Calculated properties

Calculations on CaCu5 (space group P6/mmm) (J ∥ [-12-10] on (10-11), single crystal, Fuchs-Sondheimer-type diffuse surfaces with p = 0) with r²SCAN + a Boltzmann size-effect model (remark: not checked against measurements; its bulk resistivity comes from a calculation that missed its lab check) yield a ρ_film (5 nm, 295 K) of 18.1 μΩ-cm, a ρ_film (10 nm, 295 K) of 12.9 μΩ-cm and a ρ_film (20 nm, 295 K) of 10.1 μΩ-cm.
Calculations on LiAg2Al (space group Fm-3m) (J ∥ [110] on (001), single crystal, Fuchs-Sondheimer-type diffuse surfaces with p = 0) with r²SCAN + a Boltzmann size-effect model (remark: not checked against measurements; its bulk resistivity comes from a calculation that missed its lab check) yield a ρ_film (5 nm, 295 K) of 12.9 μΩ-cm, a ρ_film (10 nm, 295 K) of 9.13 μΩ-cm and a ρ_film (20 nm, 295 K) of 6.98 μΩ-cm.